Simulation summary

When the reaction Al(CH3)3* → Al(CH3)2* + CH3* on Al-terminated θ-CuAl2(001) precovered with 2.2 hfac per nm² (1.83 nm² cell, hfac: hexafluoroacetylacetonate) is calculated with r2SCAN+rVV10//rev-vdW-DF2 (remark: the same calculation in rev-vdW-DF2 missed its lab check on clean surfaces' barriers; the surface itself rearranges; counts from the reactant's rearranged layer; the search may have missed a lower arrangement of the layer), the transition-state energy relative to the gas-phase reactant is -0.23 eV.
We ran ωB97X-D3(BJ) on gaseous AuBr2 (name: gold dibromide) and found that its net Hirshfeld charge on the Au atom is 0.27 e, its Hirshfeld charge per Br atom is -0.13 e, its Hirshfeld atomic spin population of gold is 0.33 and its unpaired spin population on each bromine from Hirshfeld analysis is 0.34.
When Ca/Zr co-substituted wurtzite Al0.75Sc0.25N with cation-site fractions of 4.17% Ca and 4.17% Zr (fully relaxed, single Al32Sc12Zr2Ca2N48 SQS) is calculated with DFT (LDA) (remark: the same calculation in r2SCAN+rVV10 missed its lab check), the ion-clamped dielectric constant perpendicular to c is 5.41 and the extraordinary component of the high-frequency dielectric tensor, E ∥ c is 5.69.
We ran DFT (r2SCAN) on a Ga atom (bonded to 4 O; 3.24 Å from the defect) at interstitial H (charge -1; as a hydroxyl; nearest metals Zn at 2.4 Å, In at 2.6 Å, In at 3.0 Å, Ga at 3.2 Å and Ga at 3.2 Å) in amorphous InGaZnO4 of low density (5.24 g/cm³) (remark: such values missed their lab check; a learned potential made the glass; metals trap two of the electrons, and in HSE06 such forms are almost never as stable as charge +1; includes a lasting rearrangement of the glass) and found that its ⁷¹Ga quadrupole coupling constant (C_Q) is 15.0 MHz and its asymmetry parameter of the nuclear quadrupole interaction is 0.57.